1. GaP, P self-interstitial (P_i), most stable geometry for each charge state: HSE (remark: it may have changed its form; a charge isn't stable at this strain; not checked against measurements) change in formation energy at +2% biaxial strain in the (001) plane in the most favourable orientation (charge 0) -399 meV
2. Si, pair made of substitutional Al and substitutional Ga (Al_Si–Ga_Si), most stable geometry for each charge state: HSE (remark: the pair may not be bound; a charge isn't stable at this strain) change in formation energy at +2% biaxial strain in the (001) plane in the most favourable orientation (charge -2, Fermi level at the valence band top) -479 meV
3. zinc-blende SiGe in F-43m, P on Ge's site next to a vacancy of Si, an ordered alloy, in its lowest form at each charge: HSE (remark: it may have changed its form; a charge isn't stable at this strain; not checked against measurements) change in formation energy at +2% biaxial strain in the (001) plane in the most favourable orientation (charge +1, Fermi level at the valence band top) 237 meV
4. C in No. 227, substitutional Ru (Ru_C), most stable geometry for each charge state: HSE (remark: a charge isn't stable at this strain) change in formation energy at +2% biaxial strain in the (001) plane in the most favourable orientation (charge +1, Fermi level at the valence band top) -1040 meV